Computed values

r²SCAN predicts that interstitial H in amorphous InGaZnO4 of low density (5.53 g/cm³) (charge -1, with H bonded to Ga at 1.74 Å, Zn at 1.83 Å, Zn at 2.14 Å, and 2.58 Å from the nearest O) (remark: a learned potential made the glass; this method's wavenumbers just missed their lab check) has a highest harmonic wavenumber of H of 1368 cm-1 and a Bader charge of H of -0.48 e.
scalar-relativistic r2SCAN predicts that a two-atom system of uncharged H and Hf in free space (lowest-energy electronic solution found, head-on encounter, energy as E_CM) (remark: not checked against measurements; lacks spin-orbit coupling, which matters here) has a distance of closest approach (at 1 eV) of 1.242 Å, a distance of closest approach (at 3 eV) of 1.154 Å, a distance of closest approach (at 10 eV) of 0.976 Å, a distance of closest approach (at 30 eV) of 0.764 Å and a distance of closest approach (at 100 eV) of 0.540 Å.
r2SCAN+rVV10 predicts that a free-standing (101) film of 12 cation layers cut from monoclinic (P21/c) ZrO2 (bare) (remark: not checked against measurements) has a mean bond length of O bound to 2 cations (at the surface) of 2.00 Å, a mean Bader charge of O bound to 2 cations (at the surface) of -1.27 e, a mean bond length of O bound to 3 cations (at the surface) of 2.14 Å and a mean Bader charge of O bound to 3 cations (at the surface) of -1.32 e.
ωB97M-V without VV10//ωB97X-D3(BJ) predicts that gaseous RhO3 (name: rhodium trioxide) (remark: spin-contaminated) has a dipole moment of 0.49 D.
PBEsol on HSE06 geometries gives a vacancy of O next to interstitial H in monoclinic HfO2 in P21/c (charge -2, spin 1/2, on the O site with 4 Hf at a mean 2.20 Å, about C1 symmetry, nucleus: Hf with 6 O at 2.06 to 2.26 Å, 3.38 Å from the atom with the most spin) (remark: hardly checked against measurements for such a metal; the orbital term is left out, and may be large; the isotropic part lacks core polarization) an isotropic ¹⁷⁷Hf hyperfine coupling a of 61.9 MHz and an axial ¹⁷⁷Hf hyperfine coupling b (A∥ = a + 2b) of 5.27 MHz.
harmonic transition-state theory on RPBE//rev-vdW-DF2 predicts that the reaction SiH2OC(CH3)(CHC(CH3)(O))* → SiHOC(CH3)(CHC(CH3)(O))* + H* on Ru(0001) has a log10 of the forward rate constant in s⁻¹ (200 °C) of 13.0, a log10 of the forward rate constant in s⁻¹ (300 °C) of 13.1, a log10 of the forward rate constant in s⁻¹ (400 °C) of 13.1 and a log10 of the backward rate constant in s⁻¹ (300 °C, per site at unit coverages) of 11.9.
ωB97M-V with measured sublimation enthalpies predicts that the reaction MoO2F2(g) + (CH3)2NNH2(g) → Mo(s) + 2 HCN(g) + 2 H2O(g) + 2 HF(g) (remark: this method missed its lab check) has a reaction enthalpy at 298 K of 1.03 eV.
HSE06 on r2SCAN geometries gives Si3Ge (P-4m2) with a substitutional As concentration of 7.5×10²⁰/cm³ (6.25% of Ge lattice sites) (periodically doped ordered alloy, neutral impurities, r2SCAN cell parameters from before doping, excluding SOC) (remark: this method missed its lab check; the sampled k-points may miss some valleys) an optical effective mass (undoped host with as many electrons in jellium) of 0.428 m_e and a unscreened plasma energy (undoped host with as many electrons in jellium) of 1.56 eV.
r2SCAN ΔSCF predicts that an In atom (neighbours O at 2.07, 2.12, 2.23 and 2.31 Å; H at 1.83 Å; nearest metal Zn at 3.17 Å; 1.83 Å from the defect) at an O vacancy holding one H (charge +1; as H on metal; the missing O was bonded to 3 In; nearest metals In at 2.1 Å, In at 2.1 Å, In at 2.6 Å, In at 3.3 Å and Zn at 3.5 Å) in non-crystalline In–Ga–Zn oxide with [In]:[Ga]:[Zn] = 2:1:2 (remark: not checked against measurements; a learned potential made the glass; without the cell's charged background, about 0.2 eV higher per unit of positive charge) has a core-level In 3d binding-energy shift (relative to its element's mean in the defect-free film) of 0.16 eV.
r²SCAN predicts that interstitial H in amorphous In-Zn oxide (In:Zn = 1:2) (156-atom sample no. 7) (remark: a learned potential made the glass; not checked against measurements) has a mean energy over all O sites, relative to the most stable form found (charge +1) of 0.71 eV and a standard deviation of the energy over all O sites (charge +1) of 0.35 eV.
r²SCAN gives the V_N–H complex in V2N (divanadium nitride) in No. 162 (most stable of the nonequivalent N vacancy sites, H neighboring 6 V) a shortest H-V distance of 1.98 Å and a distance of H from the nearest ideal N site (a vacated one) of 0.00 Å.
DFT-LDA gives a perovskite cell of 4 SrTiO3 units with 1 of its strontium atoms replaced by magnesium (stress-free, space group Pm, pseudocubic axes a ≤ b ≤ c) (remark: the same calculation in PBEsol on the r2SCAN+rVV10 structure missed its lab check) an optical permittivity along a of 5.98, an optical permittivity along b of 5.85 and an optical permittivity along c of 5.32.
r²SCAN gives wurtzite AlN doped with 50% Sc on the cation sites ((0001) film, equibiaxial strain -2%, one SQS realization (Al24Sc24N48), lowest unconstrained path found for polarization switching in 48 f.u.) (remark: not checked against measurements) a switching barrier of 58.6 meV per formula unit.
r2SCAN+rVV10//rev-vdW-DF2 predicts that TaH3Cp2 adsorbed on Si-terminated TaSi2(10-12) (remark: the same calculation in rev-vdW-DF2 missed its lab check on binding energies) has a harmonic free energy of adsorption at 10 Pa (200 °C) of -0.17 eV, a harmonic free energy of adsorption at 10 Pa (300 °C) of 0.11 eV and a harmonic free energy of adsorption at 10 Pa (400 °C) of 0.38 eV.
r2SCAN+rVV10 gives polar orthorhombic (Pca21) Hf0.5Zr0.5O2 with N on 1.56% of the anion sites and F on 1.56% of the anion sites (zero stress, one Hf16Zr16O62NF special quasirandom structure (SQS)) a mean Bader charge of Hf of 2.73 e, a mean Bader charge of Zr of 2.69 e, a mean Bader charge of O of -1.36 e, a mean Bader charge of N of -1.69 e and a mean Bader charge of F of -0.82 e.
rev-vdW-DF2 gives the reaction Ir(cod)Cp(g) + 5/11 (CH3)3CNH2(g) → Ir(s) + 1.795 cod(g) + 5/11 HCN(g) (cod: 1,5-cyclooctadiene) (remark: this method missed its lab check, putting depositions too far uphill) an electronic reaction energy of 0.64 eV, a reaction free energy with each gas at 1 bar (200 °C) of -0.07 eV, a reaction free energy with each gas at 1 bar (300 °C) of -0.22 eV and a reaction free energy with each gas at 1 bar (400 °C) of -0.36 eV.
RPBE//rev-vdW-DF2 gives the reaction Mo((CH3)3CN)2(N(CH3)2)2* → Mo((CH3)3CN)(N(CH3)2)2* + (CH3)3CN* on Si-terminated hexagonal MoSi2(10-11) (remark: this method puts whole depositions too far uphill) a reaction energy (each species adsorbed separately) of -1.49 eV.
HSE06 + Boltzmann transport with a constant mean free path predicts that LiPd2Tl in No. 139 (relaxed using the r2SCAN functional) (remark: the same calculation in r2SCAN missed its lab check; the mean Hall coefficient's sign depends on the scattering that is assumed; so anisotropic that a polycrystal's value can lie far from the mean) has an ordinary weak-field Hall coefficient at 295 K (negative if electron-like) (field along a) of -0.913 ×10⁻¹⁰ m³/C, an ordinary weak-field Hall coefficient at 295 K (negative if electron-like) (field along c) of 1.85 ×10⁻¹⁰ m³/C and an ordinary weak-field Hall coefficient at 295 K (negative if electron-like) (averaged over directions) of 0.007 ×10⁻¹⁰ m³/C.
ωB97X-D3(BJ) predicts that gaseous AlF3(PMe3)⁻ (doublet, in loosely held pieces, anion of: trifluoro(trimethylphosphine)aluminium) (remark: the ion is at best metastable) has a shortest Al-F distance of 1.705 Å and a Al-P distance of 4.801 Å.
ωB97M-V/SMD//B3LYP-D4 with no outer waters gives the uncharged aqueous species [Ni(HPO4)(H2O)5] (octahedral, triplet, ligand bound by 1 phosphoryl O, protonated at phosphoryl O; ligand, in any protonation state: phosphate) an intrinsic atomic orbital charge on Ni of 1.39 e, an intrinsic atomic orbital charge on the HPO4 ligand of -1.65 e, a mean intrinsic atomic orbital charge per water ligand of 0.05 e, an intrinsic atomic orbital charge on the most positive H of 0.434 e and a spin population on Ni of 1.78.
RPBE on rescaled r2SCAN geometries predicts that a free-standing [111] NW (diameter 0.96 nm) of RuAl (ruthenium aluminide) in No. 221 (28 atoms per unit cell, composition Al14Ru14) (remark: not checked against measurements) has an excess energy over the bulk crystal (0 K) of 0.807 eV/atom and an excess energy per nominal surface area (0 K) of 2.27 J/m².
PBEsol + Boltzmann transport with a constant relaxation time gives NRe3 in No. 187 (relaxed using the r2SCAN functional) (remark: the same calculation in r2SCAN missed its lab check on Hall coefficients for a constant mean free path) an ordinary weak-field Hall coefficient at 295 K (negative if electron-like) (field along a) of 0.017 ×10⁻¹⁰ m³/C, an ordinary weak-field Hall coefficient at 295 K (negative if electron-like) (field along c) of -1.77 ×10⁻¹⁰ m³/C and an ordinary weak-field Hall coefficient at 295 K (negative if electron-like) (averaged over directions) of -0.579 ×10⁻¹⁰ m³/C.
HSE06-D3//r2SCAN+rVV10 predicts that H2O adsorbed on β-Si3N4(0001) with 6.0 F and 6.0 NH per nm² (coverage 0.67 per nm², intact) (remark: not checked against measurements) has an adsorption energy (negative if bound) of -0.39 eV.
ωB97X-D3(BJ) gives gaseous Ag(PMe3)⁻ (singlet, in loosely held pieces, anion of: (trimethylphosphine)silver) a zero-point energy of 3.097 eV.